First-principles data

Within r²SCAN, cubic NbMoNiAl in F-43m, cubic is found to have a ρ of 7.748 g/cm³, a ⟨d_NN⟩ of 2.673 Å, a lattice parameter a of 6.174 Å and a mean bond length between the Nb site and its 8 nearest neighbours of 2.673 Å. Within HSE, CuAgIn2S2Se2 in P1 is found to have a highest Γ-point phonon frequency of the simulation cell of 312.1 cm^-1 and a mixing energy relative to AgInSSe and CuInSSe in the Cc structure of 5.780 meV atom⁻¹.